WC run on orthorhombic V2NbTa4 [Cmmm, no. 65] (remark: doubtful: it includes the strain energy of another functional's geometry) finished: energy of mixing from Ta4V3 and Ta4Nb3 in the P6/mmm structure = -1.697 meV/atom